Calculated properties

dissociation of adsorbed SiBrN(CH$_3$)$_2$ into adsorbed N(CH$_3$)$_2$ and SiBr on the Si-terminated Mo$_3$Si(110) surface
functional: r²SCAN+rVV10//rev-vdW-DF2
remark: the same calculation in rev-vdW-DF2 missed its lab check
activation energy (E$_a$) relative to the adsorbed reactant state: 0.72 eV

H-transfer step from adsorbed CHF$_3$ to the Rh(111) surface, CHF$_3$* → CF$_3$* + H*
functional: rev-vdW-DF2
remark: this method missed its lab check
activation energy (E$_a$) relative to the adsorbed reactant state: 0.92 eV
transition-state energy relative to the gas-phase reactant: 0.73 eV

AlHCl$_2$(a) → AlHCl(a) + Cl(a) on IrAl(110)-Al/Ir
functional: r²SCAN+rVV10//rev-vdW-DF2
remark: the same calculation in rev-vdW-DF2 missed its lab check; a bond is so stretched that an adsorbate may be little more than its pieces
activation energy (E$_a$) relative to the adsorbed reactant state: 0.28 eV

the reaction Ru(PhEt)(chd)* → Ru(chd)* + PhEt* on Ru(10-11), PhEt: ethylbenzene, chd: 1,3-cyclohexadiene
functional: optB88-vdW//rev-vdW-DF2
remark: the same calculation in rev-vdW-DF2 missed its lab check; the path may rise further; only an estimate, as no saddle converged
activation energy (E$_a$) relative to the adsorbed reactant state: 0.80 eV
transition-state energy relative to the gas-phase reactant: -1.31 eV

SiCl$_2$F$_2$(ads) → SiCl$_2$F(ads) + F(ads) on Ni-terminated δ-Ni$_2$Si(100) (axes b < a < c)
functional: RPBE//rev-vdW-DF2
remark: the path may rise further; only an estimate, as no saddle converged; further bonds break past the saddle; the reactant is unbound in this method, so this means little
activation energy (E$_a$) relative to the adsorbed reactant state: 0.18 eV

reaction Mo(N(CH3)2)4* → Mo(N(CH3)2)3* + N(CH3)2* on Mo(110) precovered with 4.6 NH per nm², 1.75 nm² cell
functional: r²SCAN+rVV10//rev-vdW-DF2
remark: the same calculation in rev-vdW-DF2 missed its lab check on clean surfaces' barriers
activation energy (E$_a$) relative to the adsorbed reactant state: 0.00 eV
transition-state energy relative to the gas-phase reactant: -3.16 eV
TS energy shift, covered minus clean surface, gas-referenced: 1.19 eV

O-transfer step from adsorbed HCOOH to the Co(0001) surface, HCOOH* → CHOH* + O*
functional: optB88-vdW//rev-vdW-DF2
remark: the same calculation in rev-vdW-DF2 missed its lab check; the barrier may be far too high, as the path may not begin at the reactant's lowest pose
activation energy (E$_a$) relative to the adsorbed reactant state: 0.76 eV
transition-state energy relative to the gas-phase reactant: 0.08 eV

elementary step SiHBr$_3$* + * → SiBr$_3$* + H* on tetragonal WSi$_2$(112) with Si termination
functional: optB88-vdW//rev-vdW-DF2
remark: the same calculation in rev-vdW-DF2 missed its lab check
activation energy (E$_a$) relative to the adsorbed reactant state: 0.43 eV
transition-state energy relative to the gas-phase reactant: -0.19 eV

the reaction CH3I* → CH3* + I* on Al/Ni-terminated NiAl(110)
functional: RPBE//rev-vdW-DF2
activation energy (E$_a$) relative to the adsorbed reactant state: 0.54 eV
transition-state energy relative to the gas-phase reactant: 0.63 eV

F-transfer step from adsorbed CFO to the Ir(211) surface, CFO* → CO* + F*
functional: r²SCAN+rVV10//rev-vdW-DF2
remark: the same calculation in rev-vdW-DF2 missed its lab check; the saddle is mainly another motion than the bond's breaking
activation energy (E$_a$) relative to the adsorbed reactant state: 0.61 eV

Hf(NH)Cl(a) → HfNCl(a) + H(a) on HfN(100)-Hf/N
functional: rev-vdW-DF2
remark: this method missed its lab check; the program warned about an electronic state; the barrier may be too low, as DFT didn't follow the whole path
activation energy (E$_a$) relative to the adsorbed reactant state: 1.14 eV

dissociation of adsorbed CH$_2$C(C)CH into adsorbed CH$_2$CC and CH on the Al-terminated RuAl(100) surface
functional: r²SCAN+rVV10//rev-vdW-DF2
remark: the same calculation in rev-vdW-DF2 missed its lab check
activation energy (E$_a$) relative to the adsorbed reactant state: 1.20 eV

CH$_2$NCH$_2$(a) → CH$_2$NCH(a) + H(a) on NiSi(111)-Ni/Si
functional: rev-vdW-DF2
remark: this method missed its lab check
activation energy (E$_a$) relative to the adsorbed reactant state: 1.24 eV

*MoO(NH$_2$) → *MoO + *NH$_2$ on β-Mo$_2$N(001) (Mo/N-terminated)
functional: optB88-vdW//rev-vdW-DF2
remark: the same calculation in rev-vdW-DF2 missed its lab check
activation energy (E$_a$) relative to the adsorbed reactant state: 1.29 eV

the reaction NbCp2* → Nb(Cp)* + (Cp)* on Si-terminated NbSi2(10-12)
functional: RPBE//rev-vdW-DF2
activation energy (E$_a$) relative to the adsorbed reactant state: 0.06 eV

reaction AlH3(N(CH3)3)* → AlH2(N(CH3)3)* + H* on Al-terminated θ-CuAl2(001) precovered with 2.2 dmap per nm², 1.83 nm² cell, dmap: 1-dimethylamino-2-propoxide
functional: RPBE//rev-vdW-DF2
remark: the surface itself rearranges; the saddle has no imaginary mode on a rigid slab; the reactant is unbound in this method, so this means little
activation energy (E$_a$) relative to the adsorbed reactant state: 0.60 eV

surface reaction SiFCH3(a) → SiCH3(a) + F(a) on the Si termination of hexagonal MoSi2(10-11)
functional: r²SCAN+rVV10//rev-vdW-DF2
remark: the same calculation in rev-vdW-DF2 missed its lab check
activation energy (E$_a$) relative to the adsorbed reactant state: 0.42 eV

surface reaction CH3C(N)(O)N_ads → CH3C(O)N_ads + N_ads on single-crystal Cu(111)
functional: optB88-vdW//rev-vdW-DF2
remark: the same calculation in rev-vdW-DF2 missed its lab check
activation energy (E$_a$) relative to the adsorbed reactant state: 0.15 eV

dissociation of adsorbed SiF$_2$CH$_3$ into SiFCH$_3$* and F* on Si-terminated NiSi$_2$(111)
functional: RPBE//rev-vdW-DF2
activation energy (E$_a$) relative to the adsorbed reactant state: 1.09 eV

the reaction CHNH2* → NH2* + CH* on N-terminated ε-TaN(10-11)
functional: RPBE//rev-vdW-DF2
activation energy (E$_a$) relative to the adsorbed reactant state: 0.39 eV

H loss from CH$_3$CHCH$_2$* to give CH$_3$CHCH* and H* on Si-terminated C49-TiSi$_2$(021) (a axis shortest, b axis longest)
functional: rev-vdW-DF2
remark: this method missed its lab check; the barrier may be too low, as DFT didn't follow the whole path
activation energy (E$_a$) relative to the adsorbed reactant state: 0.85 eV
transition-state energy relative to the gas-phase reactant: -0.27 eV